Calculations on the Ta-Mo-Ir-Co compound TaMoIr2Co4 [Amm2, no. 38] with SevenNet-0 (machine-learned potential) yield an E_form of -0.2 eV/atom.
With TM, we obtain for CrTaN2 (chromium tantalum nitride) [Cm, no. 8] a DOS within ~0.4 eV of EF of 0.180 states/eV per atom and a largest atomic spin magnetic moment of 2.437 μ_B.